Simulation summary

N diffusion toward the bulk at the Si/Ti-terminated (131) face of TiSi₂ in the C54 phase, Miller indices for a < b < c, nitrogen at 1.4 atoms/nm², surface-to-subsurface, from the lowest-energy surface site to the lowest-energy site 0–2.15 Å deep by r²SCAN+rVV10 + harmonic transition-state theory on rescaled rev-vdW-DF2 geometries and vibrations (remark: not checked against measurements) => base-10 logarithm of the rate constant in s⁻¹ at 200 °C -2.7, base-10 logarithm of the rate constant in s⁻¹ at 300 °C 0.0, base-10 logarithm of the rate constant in s⁻¹ at 400 °C 2.0
S diffusion into the Ru(0001) surface, 1.7 S atoms/nm² coverage, out of the favoured surface site into the favoured site 2.15 to 4.3 Å below the surface by RPBE + harmonic transition-state theory on rescaled rev-vdW-DF2 geometries and vibrations (remark: not checked against measurements; the saddle leads to a state with a displaced host atom) => base-10 logarithm of the rate constant in s⁻¹ at 200 °C -57.6, base-10 logarithm of the rate constant in s⁻¹ at 300 °C -45.4, base-10 logarithm of the rate constant in s⁻¹ at 400 °C -36.8
bulkward diffusion of N at Ni(111) (ferromagnetic), nitrogen coverage 2.1 nm⁻², from the most favorable site on the surface to the most favorable one at most 2.15 Å beneath it by BEEF-vdW + harmonic transition-state theory on rescaled rev-vdW-DF2 geometries and vibrations (remark: the same calculation in rev-vdW-DF2 missed its lab check) => base-10 logarithm of the rate constant in s⁻¹ at 200 °C 1.0, base-10 logarithm of the rate constant in s⁻¹ at 300 °C 3.1, base-10 logarithm of the rate constant in s⁻¹ at 400 °C 4.6
B/P co-doped amorphous silica (3 B and 2 P per 14 Si, Si₂₈B₆P₄O₇₅ supercell), reaction Si-O + HBr → Si-Br + H-O of one molecule with one Si-O bond, breaking one 1.62 Å bond, chosen for its low saddle-point energy, between an attacked Si with 4 O ligands and a leaving O linking 2 Si at an angle of 137° by transition-state theory on r²SCAN+rVV10 (remark: not checked against measurements; the glass is a bond-switching model; may be several orders of magnitude too high; rough, as the saddle's unstable mode wasn't resolved; no tunnelling or back reaction) => log10(k/s⁻¹) at 25 °C, with the molecule already next to the bond -12.2, log10 of the number of reactions per bond per second at 25 °C when equilibrated with the gas at 1 bar -12.7
a-WO₃, reaction W-O + HF → W-F + H-O of one molecule with one W-O bond, typical site: r(W–O) = 1.69 Å, attacked W bonded to 6 O, leaving O bonded to 1 W by transition-state theory on r²SCAN+rVV10 (remark: not checked against measurements; a learned potential made the glass; its cells are open ones, with large voids; may be several orders of magnitude too high; the search is unsure in glasses with a metal; the attacked bond doesn't fully break; no tunnelling or back reaction) => log10(k/s⁻¹) at 25 °C, with the molecule already next to the bond -4.4, log10 of the number of reactions per bond per second at 25 °C when equilibrated with the gas at 1 bar -4.5
Cl in-diffusion at Sc-terminated ScSi(010), axes c < a < b, 1.7 Cl atoms/nm², from its most stable site on the surface to that 2.15 to 4.3 Å deep by BEEF-vdW + harmonic transition-state theory on rescaled rev-vdW-DF2 geometries and vibrations (remark: not checked against measurements; the saddle leads to a state with a displaced host atom) => base-10 logarithm of the rate constant in s⁻¹ at 200 °C -50.8, base-10 logarithm of the rate constant in s⁻¹ at 300 °C -39.9, base-10 logarithm of the rate constant in s⁻¹ at 400 °C -32.2
a-LaAlO₃, reaction Al-O + NH3 → Al-NH2 + H-O of one molecule with one Al-O bond, for one 1.78 Å Al–O bond chosen for a low-energy transition state, attacked Al bonded to 4 O, leaving O bonded to 2 Al and 2 La at 99°, 109° and 136° to that bond by transition-state theory on r²SCAN+rVV10 (remark: not checked against measurements; a learned potential made the glass; other bonds change too; may be several orders of magnitude too high; the search is unsure in glasses with a metal; no tunnelling or back reaction) => log10(k/s⁻¹) at 25 °C, with the molecule already next to the bond 9.8
carbon outdiffusion at the molybdenum (100) surface, C areal density 1.3 nm⁻², from the energetically preferred site 2.15–4.3 Å below the surface to that in the top 2.15 Å by r²SCAN+rVV10 + harmonic transition-state theory on rescaled rev-vdW-DF2 geometries and vibrations (remark: the same calculation in rev-vdW-DF2 missed its lab check) => base-10 logarithm of the rate constant in s⁻¹ at 200 °C -3.2, base-10 logarithm of the rate constant in s⁻¹ at 300 °C -0.4, base-10 logarithm of the rate constant in s⁻¹ at 400 °C 1.7
diffusion of subsurface S toward the Si/Ti-terminated TiSi(210) surface, axes b < c < a, 1.0 S atoms/nm², from its most stable site up to 2.15 Å deep to that on the surface by BEEF-vdW + harmonic transition-state theory on rescaled rev-vdW-DF2 geometries and vibrations (remark: not checked against measurements; metastable, as a structure with a displaced host atom lies over 1 eV lower; the saddle leads to a state with a displaced host atom) => base-10 logarithm of the rate constant in s⁻¹ at 200 °C 10.9, base-10 logarithm of the rate constant in s⁻¹ at 300 °C 11.2, base-10 logarithm of the rate constant in s⁻¹ at 400 °C 11.5
a-ZrO₂, reaction Zr-O + CH3OH → Zr-OCH3 + H-O of one molecule with one Zr-O bond, one bond chosen for a low-lying TS, d(Zr–O) = 2.02 Å, ∠Zr–O–Zr = 130° and 132° from this bond, 6 O on the attacked Zr, 3 Zr on the leaving O by transition-state theory on r²SCAN+rVV10 (remark: not checked against measurements; a learned potential made the glass; other bonds change too; may be several orders of magnitude too high; the search is unsure in glasses with a metal; the attacked bond doesn't fully break; no tunnelling or back reaction) => log10(k/s⁻¹) at 25 °C, with the molecule already next to the bond 2.0, log10 of the number of reactions per bond per second at 25 °C when equilibrated with the gas at 1 bar -14.2
F in-diffusion at Ni/Si-terminated NiSi(010), in the b < a < c setting, the least strongly adsorbed atom of 5.2 F atoms/nm² (3 atoms/cell), the others still on the surface, from the most stable site in the top 2.15 Å to the most stable site 2.15 to 4.3 Å below the surface by r²SCAN+rVV10 + harmonic transition-state theory on rescaled rev-vdW-DF2 geometries and vibrations (remark: not checked against measurements; a host atom moved far off its site; metastable, as a structure with a displaced host atom lies lower; a whole plane shifted sideways, so it may depend on the slab's size) => base-10 logarithm of the rate constant in s⁻¹ at 200 °C -1.1, base-10 logarithm of the rate constant in s⁻¹ at 300 °C 1.3, base-10 logarithm of the rate constant in s⁻¹ at 400 °C 3.0
migration of atomic nitrogen into the Ir(211) stepped surface, weakest-bound atom of a 5.5 atoms/nm² N adlayer (4 per supercell), from its preferred adsorption site to its preferred subsurface site in the top 2.15 Å, others still adsorbed by RPBE + harmonic transition-state theory on rescaled rev-vdW-DF2 geometries and vibrations (remark: not checked against measurements; metastable, as a structure with two adatoms bonded lies lower) => base-10 logarithm of the rate constant in s⁻¹ at 200 °C -10.5, base-10 logarithm of the rate constant in s⁻¹ at 300 °C -6.4, base-10 logarithm of the rate constant in s⁻¹ at 400 °C -3.6